Simulation summary

the loss of one H atom from adsorbed CH3CH2OH to the Mo(110) surface, leaving CH3CHOH* and H* was studied in optB88-vdW//rev-vdW-DF2 (remark: not checked against measurements), where its ΔE of reaction with adsorbates at infinite separation equals -0.39 eV.